First-principles data

[ωB97M-V//r2SCAN+rVV10] amorphous SiO2 with 4.1 OH per nm², MoO2Cl2 adsorbed on a full inhibitor layer of benzotriazole (bound by benzotriazole + OH* → C6H4N3* + H2O; 2.1 per nm²), 1.45 nm² cell (remark: not checked against measurements; one patch of a glass that a learned potential made; the slab has a lower form): molecular ΔE_ads (negative for binding) = -1.04 eV